First-principles data

According to PBEsol on HSE06 geometries, a Ga atom occupying a Mg lattice site complexed with H in an interstitial position in magnesium oxide (charge +1, spin 1/2, about C4v symmetry, nucleus: Mg with 6 O at 1.93 to 2.12 Å, 2.97 Å from the atom with the most spin) (remark: this charge is never the stable one) has a magnesium-25 quadrupole coupling constant eQV_zz/h of -6.10 MHz and a spin-up minus spin-down electron count in the atom's Voronoi cell of 0.012 electrons.